When an As dopant on a Te site (site 4 of 5) in rhombohedral Cd$_{2}$Te$_{5}$Zn$_{3}$ in R3m, no. 160 (1 in 20) is calculated with HSE06 hybrid DFT, the calculated largest eigenvalue gap in the neighborhood of the Fermi level is 1.664 eV and the calculated occupied-unoccupied gap is 0.000 eV. In the lab, Cd0.4Zn0.6Te (alloy, zincblende, F-43m) shows an optical gap of 1.7 eV (film, direct, thermally evaporated, annealed at 400 C in Ar, UV-VIS-NIR spectroscopy).

When monoclinic Pd$_{4}$SrY$_{3}$ in Cm, no. 8 is calculated with optB88-vdW (remark: doubtful: it includes the strain energy of another functional's geometry), the formation enthalpy is -0.89 eV atom⁻¹.

We ran LAK on tetragonal MoRh$_{23}$Ti$_{8}$ in P4/mmm, no. 123 and found that its electronic DOS in a window of about ±0.4 eV centered on the Fermi energy is 0.750 states/eV per atom.

We ran HSEsol on a (010) film of In5P4Sb (about 11 Å thick ({110} on the underlying cubic axes), with As for the outermost P) and found that its CBM depth below vacuum is 3.98 eV.

When a neutral In vacancy (site 3 of 3) in monoclinic GaIn$_{3}$S$_{4}$Te$_{2}$ in Cm, no. 8 (30-atom cell, from the pure elements) is calculated with HSE06 hybrid DFT (remark: doubtful: it includes the strain energy of another functional's geometry), the defect formation energy is 2.67 eV.

We ran PET-OMat-S (machine-learned potential) on triclinic K$_{2}$SSb$_{2}$Se$_{3}$ in P1, no. 1 and found that its volume is 34.2 Å^3/atom.

We ran r2SCAN+rVV10 on hexagonal AgAlZr(11$\bar{2}$0) surface in P6$_{3}$/mmc, no. 194 (9.1 Å film) and found that its electronic DOS in a window of about ±0.2 eV centered on the Fermi energy is 0.967 states/eV per atom.

When tetragonal Ag$_{2}$HgSe$_{4}$Si(100) surface in I$\bar{4}$2m, no. 121 (11.7 Å film) is calculated with r2SCAN meta-GGA, the CBM depth below vacuum is 4.95 eV.

When triclinic Ga$_{6}$InSb$_{7}$ in P1, no. 1 is calculated with HSE06 hybrid DFT, the calculated largest eigenvalue gap in the neighborhood of the Fermi level is 0.715 eV and the calculated occupied-unoccupied gap is 0.715 eV.

We ran optB88-vdW on orthorhombic AuSr$_{2}$ in Pnnm, no. 58 and found that its electronic DOS in a window of about ±0.2 eV centered on the Fermi energy is 0.585 states/eV per atom.

We ran r2SCAN meta-GGA on orthorhombic BFe in Pnma, no. 62 and found that its total magnetic moment per atom is 0.90 μB/atom. As measured, BFe (Pnma) has a saturation moment per atom of 0.56 μB (extrapolated to 0 K).

We ran DFT (PBEsol) on a neutral Mg vacancy (next to 3 Se and 1 Te) in monoclinic Cd$_{4}$Mg$_{2}$Se$_{3}$Te$_{3}$ in Cm, no. 8 (36-atom cell, from the pure elements) and found that its defect formation energy is 4.03 eV.

When monoclinic Ir$_{2}$O$_{12}$Y$_{5}$ in C2/m, no. 12 is calculated with HSE06 hybrid DFT (remark: doubtful: the cell isn't fully relaxed), the volume is 13.2 Å^3/atom.

We ran r2SCAN meta-GGA on a neutral In vacancy (13-fold site) in trigonal Ag$_{3}$AuIn$_{2}$Ni$_{6}$ in P3m1, no. 156 (36-atom cell, from the pure elements) and found that its defect formation energy is 2.20 eV.

When Cd substituting for Sc in thortveitite-type Sc2Ge2O7 in C2/m (1 in 6) is calculated with r2SCAN meta-GGA, the length of lattice vector a is 6.622 angstrom, the b lattice parameter is 8.752 angstrom, the unit cell dimension c is 4.919 angstrom, the ⟨d⟩ from the doped site to its 6 NNs is 2.363 angstrom and the change in cell volume per atom is 1.317 %.

We ran optB88-vdW on cubic Ag$_{3}$AsO$_{4}$ in P$\bar{4}$3n, no. 218 and found that its electronic DOS in a window of about ±0.4 eV centered on the Fermi energy is 0.311 states/eV per atom.

When a Ni dopant on a Ga site in wurtzite GaP in P6$_{3}$mc, no. 186 (1 in 18) is calculated with BLYP (remark: doubtful: it includes the strain energy of another functional's geometry), the energy of substitution is 1.46 eV.

We ran MACE-MPA-0 (machine-learned potential) on monoclinic HfMgO$_{6}$Y$_{2}$ in P2$_{1}$/c, no. 14 and found that its formation enthalpy is -3.52 eV atom⁻¹.

When Cl substituting for F (4-fold site) in NaF3 in R-3m (1 in 24) is calculated with HSE06 hybrid DFT (remark: doubtful: it includes the strain energy of another functional's geometry), the energy of substitution is 0.22 eV.

When orthorhombic Cu$_{2}$GeTe$_{3}$(010) surface in Imm2, no. 44 (18.8 Å film) is calculated with GAM, the calculated E$_{gap}$ is 0.00 eV.

We ran r2SCAN meta-GGA on neutral interstitial I in tetragonal Ag$_{3}$I$_{4}$Li in I$\bar{4}$2m, no. 121 (32-atom cell) and found that its largest displacement magnitude among host-lattice atoms is 2.807 angstrom.

When Ti substituting for Cu (site 1 of 2) in Cu3PSe4 in Pmn21 (1 in 12) is calculated with DFT (PBEsol), the calculated occupied-unoccupied gap is 0.000 eV.

When orthorhombic C$_{5}$Si$_{4}$Ti in Imm2, no. 44 is calculated with DD-PBE0, the calculated largest eigenvalue gap in the neighborhood of the Fermi level is 1.974 eV and the calculated occupied-unoccupied gap is 1.974 eV.

We ran HSE06 hybrid DFT on a Zn dopant on a Pt site in hexagonal Al$_{2}$IrMg$_{4}$Pt in P$\bar{6}$m2, no. 187 (1 in 4) (remark: doubtful) and found that its electronic DOS in a window of about ±0.4 eV centered on the Fermi energy is 0.277 states/eV per atom.